DFT results

| formula | case | theory | remark | quadrupole coupling C_Q of ⁷¹Ga [MHz] | field-gradient asymmetry η |
|---|---|---|---|---|---|
| a-InGaZnO4 at a low density of 4.75 g/cm³ | Ga atom (bonded to 4 O; 3.26 Å from the defect) at interstitial H (charge -1; as a hydroxyl; nearest metals In at 2.5 Å, Zn at 2.5 Å, In at 2.8 Å, Ga at 2.9 Å and In at 3.0 Å) | r²SCAN | such values missed their lab check; a learned potential made the glass; metals trap two of the electrons, and in HSE06 such forms are almost never as stable as charge +1 | 11.2 | 0.27 |